Simulation summary

HSE06 hybrid DFT run on ZnGaInO4 [P2/m, No. 10], vacancy–H defect pair (Vac_Zn–H_i), with its cations ordered, net spin 1 μB at charge 0 and 0 μB at charge -1 (remark: one charge is never the lowest (negative U); from an extrapolated curve; such values missed their lab check) finished: reorganisation energy λ for q = 0, starting at the q = -1 equilibrium geometry = 1.28 eV, Huang–Rhys factor S for relaxation in charge state 0 from the geometry of charge state -1 = 50
r2SCAN meta-GGA run on Ga2O3 in the amorphous state, O atom (bonded to 3 Ga; 3.16 Å from the defect) at interstitial H (charge -1; as a hydroxyl; nearest metals Ga at 2.5 Å, Ga at 2.5 Å, Ga at 2.6 Å, Ga at 2.7 Å and Ga at 2.7 Å) (remark: such values missed their lab check; a learned potential made the glass; metals trap two of the electrons, and in HSE06 such forms are almost never as stable as charge +1; includes a lasting rearrangement of the glass) finished: nuclear quadrupole coupling constant C_Q of ¹⁷O = 4.71 MHz, electric field gradient asymmetry parameter = 0.45
HSE06 hybrid DFT run on diamond cubic Si, As–Pt defect pair (As_Si–Pt_Si), charge -1, spin 1, about C3v symmetry, nucleus: Si with 4 Si at 2.35 to 2.36 Å, 5.99 Å from the atom with the most spin, mean of 3 alike (remark: the ground state is unsure; sensitive to the k-mesh) finished: Voronoi atomic spin population ρ = 0.012 electrons, s-orbital spin population in the atom's PAW sphere = 0.001 electrons, integrated p spin density inside the atomic PAW sphere = 0.005 electrons
r2SCAN+rVV10 run on SiO2 (amorphous, dried, strained exposed Si, 1.4 free OH/nm²), reaction SiHCl3 → SiCl3* + H*, 1.45 nm² cell (remark: one patch of a glass that a learned potential made; the slab has a lower form) finished: interatomic distance across the newly formed H–Si bond in the relaxed product = 1.45 angstrom, interatomic distance across the newly formed Si–O bond in the relaxed product = 1.61 angstrom
r2SCAN meta-GGA run on uncovered W(100) substrate, one impact of a neutral 15 eV He atom, incident along the normal, on a line that passes 1.81 Å from W at the top and 1.89 Å from W at the top, slab at 0 K, at the moment of the greatest force on the projectile (remark: not checked against measurements; one trajectory, not a mean) finished: potential energy referenced to the undisturbed surface and a distant projectile = 11.92 eV
r2SCAN+rVV10 run on t-Hf0.5Zr0.5O2 (101) slab in vacuum (P42/nmc, 5 cation layers), indexed on a 3.6 × 3.6 × 5.2 Å cell, Hf and Zr in alternate planes, bare (remark: the same calculation in HSE06 missed its lab check; the k-mesh can miss a band edge) finished: bulk-referenced ionization potential (average of the two surfaces) = 7.64 eV
HSE06 hybrid DFT run on alpha-Al2O3 [R-3c, No. 167], As-for-Al substitution (As_Al), charge -1, spin 1/2, about C3 symmetry, nucleus: Al with 6 O at 1.89 to 1.95 Å, 3.11 Å from the atom with the most spin finished: quadrupole coupling constant C_Q(²⁷Al) = 1.90 MHz, asymmetry parameter η = 0.00, Voronoi atomic spin population ρ = -0.001 electrons, integrated p spin density inside the atomic PAW sphere = -0.001 electrons, integrated d spin density inside the atomic PAW sphere = -0.001 electrons
r2SCAN on r2SCAN+rVV10 geometries run on polar o-phase (Pca21) HfO2 (001) film with 8 layers of metal ions and vacuum on both sides, polar axis c, with 1 × (OH⁻ added on the positive face and H⁺ added on the negative face) per 26 Å² cell (remark: not checked against measurements) finished: surface energy γ (mean of both faces, relative to the crystal and free H2O at 0 K) = 1.37 J m⁻², energy with respect to the bulk monoclinic (P21/c) phase and isolated H2O at 0 K = 341.7 meV per cation, parent-crystal ΔE vs. bulk monoclinic (P21/c) = 61.7 meV per cation
harmonic transition-state theory on RPBE//rev-vdW-DF2 run on the reaction OBO* → BO* + O* on Mo(321) finished: lg(k_fwd/s⁻¹) at 200 °C = 5.4, lg(k_fwd/s⁻¹) at 300 °C = 6.8, lg(k_fwd/s⁻¹) at 400 °C = 7.7, log10 of the backward rate constant in site⁻¹ s⁻¹ at 300 °C and unit coverages = 4.8
r2SCAN meta-GGA run on S on the Co sublattice at the Σ3 (112)[1-10] symmetric tilt GB of CaF2-type CoSi2, substituting for Co 1.1 Å from the boundary plane, one solute atom per 1.04 nm² (remark: not checked against measurements) finished: E_seg vs. substitutional solute in bulk CoSi2 (E_seg < 0: segregation favored) = -0.54 eV
transition-state theory with Eckart tunneling on r2SCAN-D4//ωB97X-D3(BJ) run on gas-phase ligand exchange between CrO2Cl2 and Si2H6 to form CrH(O)2Cl and SiH3SiH2Cl (remark: not checked against measurements) finished: log10(k_∞/cm³ molecule⁻¹ s⁻¹) at 100 °C = -28.4, log10(k_∞/cm³ molecule⁻¹ s⁻¹) at 200 °C = -25.4, log10(k_∞/cm³ molecule⁻¹ s⁻¹) at 300 °C = -23.4, log10(k_∞/cm³ molecule⁻¹ s⁻¹) at 400 °C = -22.0
r2SCAN on r2SCAN+rVV10 geometries run on RuAl(110) (clean surface), surface Al atom (bonded to 6 Ru and 2 Al, and to F of the adsorbate; 0.1 Å above the adsorbate-free surface's top heavy atom; one of 2 alike) beside reacted XeF2 (split into Xe (on Ru), F (on Al) and F (on Al and Ru)), coverage 1.00 per nm² (remark: other products may be lower) finished: Bader atomic charge q(Al) in the electronic ground state = 1.99 e, Q_Bader of Al (final state, incl. core-hole charge) = 0.86 e
HSE06 on r2SCAN+rVV10 geometries run on polar orthorhombic (Pca21) ZrO2 with Ba on 3.12% of the cation sites and compensating vacancies on 1.56% of the O sites, (111) film at +2% biaxial strain, one quasi-random Zr31BaO63 cell, lowest unconstrained path found for polarization reversal in 32 formula units finished: calculated energy band gap (at the transition state) = 5.29 eV
r2SCAN+SOC run on LuNi2Al3 [P6/mmm], r2SCAN structure finished: average carrier speed at the Fermi level = 5.71 ×10⁵ m/s
r2SCAN meta-GGA run on polar orthorhombic ZrO2 (Pca2₁) with N on 3.12% of anion sites, charge-compensated by vacancies on 1.56% of O sites, (001) film at 0% biaxial strain, Zr32O61N2 cell, single domain, axis 1 the long one and 3 along the polarization as counted from fluorite (remark: not checked against measurements) finished: stress-form piezoelectric constant (e33) = -1.10 C m⁻², stress-form piezoelectric constant (e31) = -1.57 C m⁻², stress-form piezoelectric constant (e32) = -1.65 C m⁻², stress-form piezoelectric constant (e15) = -0.23 C m⁻², stress-form piezoelectric constant (e24) = 0.70 C m⁻²
HSE06-D3(BJ)//r2SCAN+rVV10 run on hydroxylated m-ZrO2(-111) with 4.5 × 10¹⁴ bridging OH/cm², reaction O-H* + Ru(EtCp)2 → O-Ru(EtCp)* + EtCpH (Ru(EtCp)2 = bis(ethylcyclopentadienyl)ruthenium) at a full inhibitor layer of aniline (bound by aniline + OH* → C6H6N* + H2O; 2.3 per nm²), 1.33 nm² cell (remark: not checked against measurements) finished: ΔE_r for non-interacting reactants going to non-interacting products = 1.31 eV
optB88-vdW//rev-vdW-DF2 run on SiF(CH3)3(a) → Si(CH3)3(a) + F(a) on the Ir(111) facet (remark: the same calculation in rev-vdW-DF2 missed its lab check) finished: activation energy from the adsorbed reactant = 1.22 eV, saddle-point energy with respect to the gaseous reactant = 0.70 eV
r2SCAN+rVV10 run on bare (0001) face of ruthenium, reaction iPrOH → C3H7O* + H* (by C-H scission; iPrOH = isopropanol), 1.01 nm² cell finished: C–H separation at the saddle point for the bond that breaks = 1.53 angstrom, lower bound for the imaginary normal-mode frequency of the first-order saddle point = 998 cm⁻¹
HSE06 on r2SCAN geometries run on a-InGaZnO (In:Ga:Zn = 1:2:1), Ga atom (bonded to 5 O; to 4 O without the defect; 2.58 Å from the defect) at interstitial H (charge -1; as a hydroxyl; nearest metals Ga at 2.5 Å, Ga at 2.6 Å, Zn at 2.6 Å, In at 2.8 Å and Ga at 2.8 Å) (remark: such values missed their lab check; a learned potential made the glass; it may ionize in a larger cell; metals trap two of the electrons, and in HSE06 such forms are almost never as stable as charge +1; the sign means little, as η is near 1) finished: gallium-71 quadrupolar coupling C_Q = 16.7 MHz
PBE0-D3(BJ)//ωB97X-D3(BJ) run on gas-phase dissociative electron attachment e⁻ + PhPO3H2 → C6H6O3P (SMILES [O]P(=O)(O)c1ccccc1) + H⁻, parent molecule: phenylphosphonic acid (remark: not checked against measurements) finished: thermochemical reaction threshold ΔE(0 K) = 4.00 eV
r2SCAN meta-GGA run on interstitial hydrogen in amorphous indium zinc oxide (In:Zn = 1:2), charge -1, with H bonded to Zn at 1.73 Å, Zn at 1.75 Å, Zn at 1.77 Å, and 2.39 Å from the nearest O (remark: a learned potential made the glass; this method's wavenumbers just missed their lab check) finished: highest harmonic vibrational frequency of H = 1332 cm⁻¹, H Bader charge = -0.43 e
transition-state theory on RPBE-D3(0) on r2SCAN+rVV10 geometries run on one Br atom on free-standing pristine monolayer h-BN (remark: not checked against measurements; bonds of the sheet break open; the atom probably desorbs more easily than it passes; rough, by a factor of ten or more; no tunnelling) finished: log10 of the hopping rate in 1/s over the barrier through the sheet, from the landing position at 25 °C = -153.3, log10 of the hopping rate in 1/s over the barrier through the sheet, from the landing position at 400 °C = -61.7
r2SCAN+rVV10 on r2SCAN geometries run on interstitial Li in amorphous Al2O3, charge +1, mean over cells (remark: not checked against measurements; a learned potential made the glass) finished: migration barrier over 10 Å from the lowest-energy site = 1.98 eV
r2SCAN meta-GGA run on a-SiO2 between two Ru(0001) contacts (1.1 extra O/nm²), O atom (bonded to 2 Si at 1.62 to 1.67 Å with an angle of 127°; 2.6 Å from the defect's centre; 4.1 Å into the amorphous SiO2 from the electrode's outer plane) at an O vacancy (3.8 Å into the amorphous SiO2 from the electrode's outer plane) in a stack (remark: one small model of the interface) finished: net atomic charge of O from Bader analysis of the ground state = -1.68 e, occupancy gain of the atom carrying the core hole (states within about ±1 eV of E_F) = 0.00